Computed values

DFT (r2SCAN) run on Pb4GdSb3O13 (R3m) finished: net spin moment = 0.3 μB/atom
DFT (r2SCAN) run on ordered Sc2Te0.5Se0.5 (P21/m) finished: μ_0M_s = 0.15 T, spin polarization ratio at the Fermi level = 0.0 %